{"formula": "monoclinic SrPb₅Te₆", "sg": "C2/m, monoclinic", "case": "external pressure of 3 GPa", "xc": "hybrid DFT (HSE06)", "theoretical minimum direct band gap [eV]": 1.461}
{"formula": "monoclinic HfZr₂N", "sg": "C2, monoclinic", "case": "-1% [100] uniaxial strain", "xc": "DFT (r2SCAN)", "cell volume per atom [Å³ per atom]": 17.9}
{"formula": "trigonal FeMoAl", "sg": "P3̄m1, trigonal", "xc": "LAK", "remark": "not the ground state; doubtful", "magnetic moment [μB/atom]": 0.66}
{"formula": "zinc silicate-II", "xc": "DFT-PBEsol", "lowest q = 0 optical phonon frequency ν_opt (minus sign if imaginary) [cm-1]": 101.2}
{"formula": "TiMo3Se2Te6", "sg": "P3m1", "case": "+2% uniaxial strain along [1-100], other dimensions held", "xc": "mBEEF", "density of states N(E) averaged over approximately E_F ± 0.4 eV [states/eV per atom]": 0.235}
{"formula": "trigonal GaAlWO₆", "sg": "P3̄1c, trigonal", "xc": "r2SCAN+D3(BJ)", "m_h* (harmonic average over directions) [m0]": 1.305}
{"formula": "YGaSe2", "sg": "R-3m", "xc": "WC", "m_e* [m0]": 0.55}
{"formula": "orthorhombic NbW₃", "sg": "Immm, orthorhombic", "case": "external pressure of 8 GPa", "xc": "DFT-PBEsol", "lowest q = 0 optical phonon frequency ν_opt (minus sign if imaginary) [cm-1]": 157.7}